Q: What does r2SCAN ΔSCF on r2SCAN+rVV10 geometries give for a surface Ni atom (bonded to 4 Si, and to N of the adsorbate; 0.7 Å above the adsorbate-free surface's top heavy atom) beside intact adsorbed Ta(NtBu)(NEt2)3 on bare NiSi (010) substrate (Pnma axes, b < a, c) (coverage 0.44 per nm²) (remark: its lab check passed, but had no case like this; the thin slab distorts; the surface is metastable, as it has a lower form)?
A: The Ni 2p3/2 CLS relative to the substrate component is -0.69 eV, the Ni 2p3/2 XPS shift due to initial-state effects, measured from the substrate's own peak is -0.62 eV and the ΔBE_final(Ni 2p3/2) vs. substrate peak is -0.07 eV.